Simulation summary

revPBE+D3(BJ) run on α-AlH3, at a pressure of 20 GPa finished: CBM effective mass = 0.34 m_0
vdW-DF-cx run on GeSiC2 (P-4m2), +1% uniaxial strain along [001], other dimensions held finished: CBM effective mass = 0.31 m_0
r2SCAN run on cubic CdS (F-43m) finished: CBM effective mass = 0.15 m_0 [measured: CdS (wurtzite, P63mc): electron mass 0.21 m_e (300 K)]
PW91 run on rock-salt RbCl (Fm-3m) finished: CBM effective mass = 0.43 m_0 [measured: electron mass 1.04 m_e (rock salt, polaron mass)]
PBE run on ordered Zr0.5Hf0.5O2 (I4_1/a) finished: CBM effective mass = 0.87 m_0
PBE+D3 run on ordered Ga0.5Al0.5N (P3m1) finished: CBM effective mass = 0.23 m_0
TASK run on rock-salt CsF, at a pressure of 3 GPa finished: CBM effective mass = 0.56 m_0
PBE run on ordered Mg0.5Zn0.5Se (R3m) finished: CBM effective mass = 0.13 m_0
revPBE run on zinc-blende InP (F-43m), -1.5% uniaxial strain along [001] finished: CBM effective mass = 0.03 m_0 [measured: unstrained InP (F-43m): electron mass 0.077 m_e (conductivity)]
PBEsol run on GaBP2 (P-4m2) (remark: doubtful: the gap is so narrow that the bands may be inverted) finished: CBM effective mass = 0.25 m_0
PBEsol run on 3C-SiC (F-43m), -1.2% (001) biaxial strain finished: CBM effective mass = 0.29 m_0 [measured: unstrained SiC (zincblende, F-43m): electron mass 0.31 m_e]
LDA run on RbKTe (F-43m) finished: CBM effective mass = 0.28 m_0
r2SCAN run on GaAlP2 (P-4m2) (remark: doubtful) finished: CBM effective mass = 0.34 m_0
PBE run on cubic BAs, +1% (001) biaxial strain finished: CBM effective mass = 0.30 m_0
PBEsol run on SrAlGeH (P3m1), +2% (0001) biaxial strain finished: CBM effective mass = 0.21 m_0
r2SCAN run on zircon-type LuVO4 (I4_1/amd) finished: CBM effective mass = 1.17 m_0